First-principles data

NiCuAl2 in P4/mmm, +2% biaxial strain in the (001) plane, other dimensions held | optB88-vdW | N(E) within ~0.2 eV of E<sub>F</sub>: 0.246 states/eV per atom | average Fermi velocity: 9.127 10⁵ m/s | strain energy: 8.843 meV per atom | avg. in-plane stress (+ = tension): 5.432 GPa